Within r2SCAN, Hᵢ[0] in cubic BaSrCaFeO₆ (space group F4̄3m) (cell size N_atoms = 30) is found to have an electronic density of states near the Fermi level (within about 0.4 eV) of 0.284 states/eV per atom, a degree of spin polarisation around EF of -80.41 %, a cell spin magnetic moment of 11 μ_B and a maximum local spin moment of 2.417 μ_B.

Within MVS, orthorhombic YPtSi (space group Pnma) is found to have an electronic density of states near the Fermi level (within about 0.4 eV) of 0.371 states/eV per atom.

orthorhombic MoIrSi (space group Pnma) was studied in r2SCAN, where its electronic density of states near the Fermi level (within about 0.4 eV) equals 0.671 states/eV per atom.

orthorhombic HfTiBi (space group Pnma) was studied in HSE06, where its electronic density of states near the Fermi level (within about 0.4 eV) equals 0.499 states/eV per atom.

Within BEEF-vdW, orthorhombic Ti₂TaMoAl₈ (space group Pmm2) is found to have an electronic density of states near the Fermi level (within about 0.4 eV) of 0.531 states/eV per atom.

Na_Pt (site 3 of 3) in tetragonal Pt₃Al (space group P4/mbm) (8.33% Na-doped) was studied in LDA, where its electronic density of states near the Fermi level (within about 0.4 eV) equals 0.468 states/eV per atom.

Within vdW-DF-cx, Cu_Si[0] in tetragonal Cu₂PdSiTe₄ (space group I4̄2m) (cell size N_atoms = 32) is found to have an electronic density of states near the Fermi level (within about 0.4 eV) of 0.588 states/eV per atom.

orthorhombic Mg₂LaPt (space group Cmcm) was studied in PBEsol, where its electronic density of states near the Fermi level (within about 0.4 eV) equals 0.572 states/eV per atom, its G_Hill equals 31.36 GPa, its VRH-averaged elastic modulus E equals 81.20 GPa, its highest zone-center phonon frequency of the computed cell equals 257.1 cm-1, its Poisson's ratio from the Hill-averaged bulk and shear moduli equals 0.295 and its longitudinal sound velocity vl (polycrystalline) equals 3.935 km/s.

Pb_Hf (8-fold site) in hexagonal Hf₅Ge₃ (space group P6₃/mcm) (1 out of 20) was studied in MS1, where its electronic density of states near the Fermi level (within about 0.4 eV) equals 0.512 states/eV per atom.

Within r²SCAN-L, hexagonal Zr₅Sb₃ (space group P6₃/mcm) is found to have an electronic density of states near the Fermi level (within about 0.4 eV) of 0.851 states/eV per atom.

Ga substituting for Sn (14-fold site) in Nb4Sn3 (space group I4/mmm) (1 in 15) was studied in r2SCAN, where its electronic density of states near the Fermi level (within about 0.4 eV) equals 0.540 states/eV per atom.

Within vdW-DF2, Sn_Pt in rhombohedral PtTe (space group R3̄m) (1 out of 14) is found to have an electronic density of states near the Fermi level (within about 0.4 eV) of 0.480 states/eV per atom.